| Formula | Symmetry | Case | experiment | Functional | Remark | Result |
|---|---|---|---|---|---|---|
| In₂Sc₃N₅ | Immm, #71 | neutral Sc_{In}, 30-atom cell, from the pure elements | - | SevenNet-l3i5 (machine-learned potential) | - | formation energy E_f -4.46 eV |
| B2 RuTi(110) surface | - | 6.5 Å film | - | r2SCAN meta-GGA | - | work function φ 4.63 eV |
| SnAuLa | P6₃mc, #186 | Li_{Au}, under +1.2% of biaxial strain in the (0001) plane, 8.33% Li | - | DFT (PBEsol) | - | unit cell dimension a 4.810 Å; length of lattice vector c 7.632 Å; average distance from the dopant site to its 7 nearest neighbors 3.042 Å; volumetric strain based on volume per atom -0.015 % |
| Ga₃AlN₄ | Cm, #8 | - | - | PET-MAD-S 1.6+D3(BJ) (machine-learned potential) | - | mean atomic volume 11.0 Å³/atom |
| TiZrSe₄ | P2/m, #10 | - | - | PBE+D2 | doubtful: it includes the strain energy of another functional's geometry | formation energy per atom -1.19 eV per atom |
| Ga₃AlP₄ | P-43m, #215 | - | - | DFT (PBE) | - | Γ-point frequency of the computational cell's topmost phonon branch 417.4 1/cm; ΔE_mix vs. F-43m GaP and F-43m AlP 2.361 meV per atom |
| B11 ZrAg | P4/nmm | (001) surface, 19.6 Å film | - | DFT (PBEsol) | - | mean density of states in a window of roughly ±0.2 eV centred on EF 0.891 states/eV per atom |
| TaFeLaKO₆ | P4mm, #99 | - | - | HSE03 | not the ground state | largest atomic spin magnetic moment 4.021 μ_B |
| BaSrF2I2 | P21/m | - | - | DFT (PBE) | doubtful | directionally averaged hole effective mass (harmonic mean) 1.110 m_e |
| GeSb₂SeTe₃ | - | Sn_{Sb} (next to 6 Te) in a sheet, 25% Sn | - | r2SCAN meta-GGA | doubtful | work function φ 4.64 eV |
| WGeSi(100) surface | P4/nmm, #129 | 9.8 Å film | - | DFT (PBEsol) | - | computed energy gap 0.00 eV |
| corundum-type titanium(III) oxide | - | - | - | revPBE | doubtful | mean density of states in a window of roughly ±0.2 eV centred on EF 0.418 states/eV per atom |
| tungsten diselenide | - | atomically thin sheet | - | r²SCAN+rVV10 | - | CBM depth below vacuum 3.72 eV |
| SnGeO₄(100) surface | Cmmm, #65 | 6.5 Å film | - | DFT (PBE) | doubtful: it includes the strain energy of another functional's geometry | surface energy γ 0.79 J/m² |
| Al₃Mo₃Si₂Ge | C2, #5 | - | - | DFT (PBEsol) | - | mean density of states in a window of roughly ±0.4 eV centred on EF 0.456 states/eV per atom; ΔE_mix vs. P3212 MoAlGe and P3212 MoAlSi 2.656 meV per atom |
| wurtzite aluminum antimonide(10-10) surface | - | 15.2 Å film | AlSb (phase not stated): ionisation energy = 5.22 eV (photothreshold) | HSE06@PBE | - | VBM depth below vacuum 5.12 eV |
| In2BPAs2 | I-4m2 | Zn substituting for B, 1 in 5 | - | DFT (PBE) | - | substitutional energy -2.38 eV |
| MoWSe₄ | Pmma, #51 | - | - | DFT-LDA | - | directionally averaged hole effective mass (harmonic mean) 0.885 m_e |
| AlInPAs | I212121 | - | - | DFT (PBE) | - | Γ-point frequency of the computational cell's topmost phonon branch 395.7 1/cm; ΔE_mix vs. P-4m2 In₂PAs and P-4m2 Al₂PAs 2.383 meV per atom |
| face-centered cubic zirconium(001) surface | - | 4.5 Å film | - | DFT (PBEsol) | - | mean density of states in a window of roughly ±0.2 eV centred on EF 1.316 states/eV per atom |
| CdHgZnSe3 | P3m1 | (11-20) surface, 6.4 Å film | - | PET-OMat-S (machine-learned potential) | - | surface energy γ 0.22 J/m² |
| Pt₂ThSi₂(100) surface | P4/nmm, #129 | 8.5 Å film | - | r2SCAN meta-GGA | - | work function φ 4.05 eV |
| NiRuGe₂(100) surface | P2₁, #4 | 9.5 Å film | - | DFT (PBEsol) | - | computed energy gap 0.00 eV |
| TiZr₂Hf₂N₅ | R3m, #160 | neutral Hf_{Ti}, 40-atom cell | - | DFT (PBEsol) | - | mean density of states in a window of roughly ±0.4 eV centred on EF 0.318 states/eV per atom |